DFT results

solid Fe2(C4H8Se2)(CO)6 (C4H8Se2 has SMILES CC(C[Se-])C[Se-]), molecular crystal, space group Pnma, 4 formula units per primitive cell by rev-vdW-DF2 (remark: this method missed its lab check on differences between like compounds) → vibrational zero-point energy of the vapour relative to the solid -2.7 kJ/mol
sublimation Sn3(Me)6S3(s) → Sn3(Me)6S3(g), molecular crystal, space group P43212, 4 formula units per primitive cell by rev-vdW-DF2 (remark: this method missed its lab check on differences between like compounds) → vibrational zero-point energy of the vapour relative to the solid -4.4 kJ/mol